DFT results

the reaction NCCN* → CCN* + N* on Ru(10-15) by r2SCAN+rVV10//rev-vdW-DF2 (remark: not checked against measurements) -> ΔEr (each adsorbed species calculated separately) -1.34 eV
dissociation of H from adsorbed SiH3OC(CH3)(CHC(CH3)(O)), leaving SiH2OC(CH3)(CHC(CH3)(O))* with H* also adsorbed, at Mo(110) by rev-vdW-DF2 (remark: not checked against measurements; a lower, chelated state may have been missed) -> ΔEr (each adsorbed species calculated separately) -0.44 eV